amorphous Si3N4 surface with 4.3 NH2 nm⁻² and 4.3 NH nm⁻², reaction N-H* + SiMe3(NMe2) → N-SiMe3* + HNMe2 (SiMe3(NMe2) = (dimethylamino)trimethylsilane), 1.16 nm² supercell by ωB97M-V//r2SCAN+rVV10 (remark: r2SCAN+rVV10 missed its lab check on barriers; its edge-sharing tetrahedra may be unusually reactive; one patch of a glass that a learned potential made; the slab has a lower form) -> activation barrier (from the adsorbed state) 1.45 eV, transition-state energy (relative to the separated reactants) 0.66 eV
otherwise H-covered Ge(001) with a (2×1) reconstruction, reaction B2H6(g) → BH3* + BH3(g) (dissociative adsorption; one BH3 stays on the Ge atom) at the two atoms of one dimer (bare Ge and bare Si), 2.56 nm² surface cell by rev-vdW-DF2//r2SCAN+rVV10 (remark: r2SCAN+rVV10 missed its lab check on barriers; the products lie above the transition state; the saddle covers only part of the step) -> activation barrier (from the adsorbed state) 0.28 eV, transition-state energy (relative to the separated reactants) 0.03 eV, overall barrier (largest rise from any state to a later one, desorption included) 0.71 eV
OH-terminated amorphous SiO2 (4.1 OH/nm²), reaction O-H* + AlMe2(OiPr) → O-AlMe(OiPr)* + CH4 (first ligand exchange), 1.45 nm² surface cell by r2SCAN+rVV10 (remark: this method missed its lab check on barriers; one patch of a glass that a learned potential made; the reference surface relaxed to a lower form) -> activation barrier (from the adsorbed state) 0.63 eV, transition-state energy (relative to the separated reactants) -1.20 eV, reverse barrier (from the adsorbed products) 1.23 eV
H-covered Si(100)-(2×1) at 1 ML (one H per dimer atom), reaction Si-H* + AlMe2(OiPr) → Si-AlMe(OiPr)* + CH4 (ligand exchange on a hydrogen-ended surface), 1.18 nm² surface cell by r2SCAN+rVV10 (remark: not checked against measurements) -> activation barrier (from the adsorbed state) 1.08 eV, transition-state energy (relative to the separated reactants) 0.53 eV, reverse barrier (from the adsorbed products) 1.52 eV, overall barrier (largest rise from any state to a later one, desorption included) 1.08 eV